First-principles data

- ZrHfAsP (R3m), neutral nitrogen interstitial, supercell of 28 atoms: r²SCAN density of states within about 0.4 eV of the Fermi energy 0.211 states/eV per atom
- AsS (C2/m): DFT-LDA density of states within about 0.4 eV of the Fermi energy 0.139 states/eV per atom
- Sn5Ge6Si5 (P3m1), neutral Sn vacancy (next to 3 Ge and 1 Si), 64-atom cell: HSE density of states within about 0.4 eV of the Fermi energy 0.108 states/eV per atom
- Ru3IrCu2Al6 (P4mm), neutral Ru vacancy (site 1 of 3), 48-atom cell: SG4 density of states within about 0.4 eV of the Fermi energy 0.394 states/eV per atom